First-principles data

carborundum (SiC) in P6_3mc, no. 186, P_C at the C core of the basal-plane 90° Shockley partial dislocation, 4H polytype, Burgers vector 1/3⟨1-100⟩, line along ⟨11-20⟩, glide plane (0001), core structure: glide set, with the double-period reconstruction, one defect per 12.3 Å of line; DFT (r2SCAN); shortest interatomic distance to P at the core in charge state +1 1.82 Å; net atomic charge of P at the dislocation core from Löwdin population analysis, charge state +1 0.30 e; separation between the most favourable binding site and the centre of the dislocation core in charge state +1 0.7 Å; Voronoi excess volume, before segregation, of its most favourable core site at charge +1 -5.6 %